{"compound": "BaCu4TiO(PO4)4", "space_group": "No. 90", "method": "r2SCAN meta-GGA", "isochoric specific heat at 298 K [J/(g K)]": 0.541}
{"compound": "Ba2MoO5", "space_group": "No. 33", "method": "r2SCAN meta-GGA", "isochoric specific heat at 298 K [J/(g K)]": 0.357}